{"compound": "Al₂B₈Ba₄Br₃NaO₁₈", "space_group": "P4₂nm, #102", "method": "r2SCAN meta-GGA", "valence-band separation E_v1 − E_v2 [eV]": 0.00}
{"compound": "K₃O₈ScTa₂", "space_group": "P3̄m1, #164", "method": "r2SCAN meta-GGA", "valence-band separation E_v1 − E_v2 [eV]": 0.00}
{"compound": "LiDyW₂O₈ (lithium dysprosium tungstate)", "space_group": "P2/c, #13", "method": "r2SCAN meta-GGA", "valence-band separation E_v1 − E_v2 [eV]": 0.00}
{"compound": "BCl₂KO₃Zn₂", "space_group": "R32, #155", "method": "r2SCAN meta-GGA", "valence-band separation E_v1 − E_v2 [eV]": 0.40}
{"compound": "KLi3Pa4O12", "space_group": "Im-3", "method": "r2SCAN meta-GGA", "valence-band separation E_v1 − E_v2 [eV]": 0.00}
{"compound": "ordered AgGaTe₀.₅Se₁.₅", "space_group": "C2, #5", "method": "r2SCAN+rVV10", "valence-band separation E_v1 − E_v2 [eV]": 0.15}
{"compound": "MgCd(NO2)4·2H2O", "space_group": "C2/c", "method": "r2SCAN meta-GGA", "valence-band separation E_v1 − E_v2 [eV]": 0.00}
{"compound": "Dy₃NOS₂", "space_group": "C2/m, #12", "method": "r2SCAN meta-GGA", "valence-band separation E_v1 − E_v2 [eV]": 0.06}
{"compound": "CoO₈Sr₄Ta", "space_group": "Cmmm, #65", "method": "r2SCAN+U", "valence-band separation E_v1 − E_v2 [eV]": 0.04}
{"compound": "TiS₂ (titanium disulphide)", "space_group": "I4/m, #87", "method": "r2SCAN meta-GGA", "valence-band separation E_v1 − E_v2 [eV]": 0.06}
{"compound": "MoNa₄O₅", "space_group": "I4, #79", "method": "r2SCAN meta-GGA", "valence-band separation E_v1 − E_v2 [eV]": 0.61}
{"compound": "BiInNa₂S₄", "space_group": "P2/m, #10", "method": "r2SCAN meta-GGA", "valence-band separation E_v1 − E_v2 [eV]": 0.73}